Simulation summary

Mg2NiAl3 intermetallic (P63/mmc), substitutional calcium impurity at the magnesium site, 8.33% Ca
functional: r²SCAN
average DOS within approximately ±0.4 eV of the Fermi level: 0.291 states/eV per atom

Ti4HfC2N3 (C2/m), neutral vacancy on the nitrogen sublattice (next to 2 Hf and 4 Ti), 30-atom cell
functional: GGA-PBEsol
average DOS within approximately ±0.4 eV of the Fermi level: 0.320 states/eV per atom

C15 ScAl2 (Fd-3m), neutral C interstitial, 24-atom cell
functional: GGA-PBEsol
average DOS within approximately ±0.4 eV of the Fermi level: 0.481 states/eV per atom

Ca2Au3Bi intermetallic (P6/mmm), substitutional magnesium impurity at the calcium site (next to 12 Au and 2 Ca), 1 in 12
functional: r²SCAN
remark: doubtful
average DOS within approximately ±0.4 eV of the Fermi level: 0.342 states/eV per atom

Ti2Si2MoC5 (R3m), neutral antisite titanium on the silicon sublattice (site 2 of 2), 40-atom cell
functional: r2SCAN+SOC
average DOS within approximately ±0.4 eV of the Fermi level: 0.298 states/eV per atom

Ag4Al7 intermetallic (P1)
functional: WC
average DOS within approximately ±0.4 eV of the Fermi level: 0.312 states/eV per atom

D022 Ni3Mo
functional: MS1
average DOS within approximately ±0.4 eV of the Fermi level: 0.749 states/eV per atom

hafnium zirconium nitride Hf2Zr2N3 (P-1)
functional: r2SCAN+D3(BJ)-ATM
average DOS within approximately ±0.4 eV of the Fermi level: 0.358 states/eV per atom

tantalum silicide TaSi2 (P3212), substitutional magnesium impurity at the tantalum site, 1 in 9
functional: HSE
average DOS within approximately ±0.4 eV of the Fermi level: 0.223 states/eV per atom

CuSbSnS4 (Imma), substitutional titanium impurity at the tin site, 1 in 4
functional: GGA-PBEsol
average DOS within approximately ±0.4 eV of the Fermi level: 0.263 states/eV per atom

ErCoIn5 intermetallic (P4/mmm), substitutional palladium impurity at the cobalt site, 1 in 4
functional: GGA-PBEsol
remark: doubtful
average DOS within approximately ±0.4 eV of the Fermi level: 1.059 states/eV per atom
spin polarisation of the electronic states near the Fermi level: -65.26 %
net spin magnetisation per cell: 9.466 Bohr magnetons

Cu3Au-type Pt3Ti, substitutional germanium impurity at the platinum site, 1 in 24
functional: BEEF-vdW
average DOS within approximately ±0.4 eV of the Fermi level: 0.988 states/eV per atom